clean Si(001)-(2×1) surface, band of the Si-H stretch of SiH3 bonded to Si (mixed with the symmetric Si-H stretch of SiH2 bonded to Ge and Si; 3 modes per cell) at the reacting site after the step Si2H6(g) → Si2H5* + H* (at neighbouring atoms of two dimers in one row (bare Si and bare Ge)), 2.4 nm² cell | rev-vdW-DF2 (remark: not checked against measurements; the product may have lower forms) | infrared intensity per cell for polarization perpendicular to the surface: 66 km/mol
α-cristobalite SiO2(101) slab bearing 4.9 single silanols (≡Si-OH) per square nanometer of surface, band of the rock of CH2 bonded to two C (mixed with the rock of CH3 bonded to C; one mode per cell) at the reacting site after the step O-H* + Ru(EtCp)(dmpd) → O-Ru(EtCp)* + Hdmpd (dmpd = 2,4-dimethylpentadienyl), 1.6 nm² cell | rev-vdW-DF2 (remark: not checked against measurements; the product may have lower forms) | infrared intensity per cell for polarization perpendicular to the surface: 3.8 km/mol